First-principles data

At the DFT-r2SCAN level, AlBAs2 in P-4m2, No. 115 shows a calculated smallest direct gap of 0.835 eV. According to DFT-PBEsol, an IrAsTe(001) slab in P2_13, No. 198 (15.4 Å thin film) has a calculated smallest direct gap of 0.442 eV. According to DFT-HSE06, a (110) film of CdO (about 11 Å thick) has a calculated smallest direct gap of 2.137 eV. At the DFT-HSE06 level, Ba2SiO2S2 in P2_1/m, No. 11 shows a calculated smallest direct gap of 4.454 eV. According to HSE12s, an InGaNAs(010) slab in Cm, No. 8 (3.7 Å thin film) has a calculated smallest direct gap of 2.351 eV. According to HISS, the (110) surface of antifluorite Rb2O in Fm-3m (4.7 Å film) has a calculated smallest direct gap of 1.961 eV. According to DFT-r2SCAN, a lutetium oxyselenide(11-20) slab in P6_3/mmc, No. 194 (7.4 Å thin film) has a calculated smallest direct gap of 2.658 eV. According to DFT-HSE06, an osmium ditelluride(010) slab in Pnnm, No. 58 (16.0 Å thin film) has a calculated smallest direct gap of 0.591 eV. According to PBEsol+SOC, a (111)-oriented film of Rb2ZrBr6 (film thickness ~12 Å, plane indexed on the ordered lattice, Cs replacing the outermost Rb atoms) has a calculated smallest direct gap of 2.683 eV. At the HSE12s level, a (100)-oriented film of Zn2Ge3O8 (film thickness ~10 Å, plane indexed on the ordered lattice, Mg replacing the outermost Zn atoms) shows a calculated smallest direct gap of 4.972 eV. According to rVV10, an atomically thin sheet of PbAt2 in R-3m, No. 166 (layer count 3) has a calculated smallest direct gap of 1.578 eV. At the DFT-HSE06 level, a Fr2RbNbTe4(100) slab in I-42m, No. 121 (9.2 Å thin film) (remark: doubtful: the cells may differ in a second way, such as a distortion that only some of them made, so their differences needn't come from the stated change) shows a calculated smallest direct gap of 1.933 eV. According to GW (G₀W₀@r²SCAN), a sheet of InSiTe3 in P-31m (1 layer) has a calculated smallest direct gap of 1.996 eV. At the DFT-HSE06 level, the (100) surface of CdHg2S3 in Imm2 (4.1 Å film) shows a calculated smallest direct gap of 2.332 eV. At the DFT (LDA) level, ScAlCl6 in R3, No. 146 shows a calculated smallest direct gap of 3.652 eV. At the rev-vdW-DF2 level, SbBO3 in P-1, No. 2 shows a calculated smallest direct gap of 3.527 eV.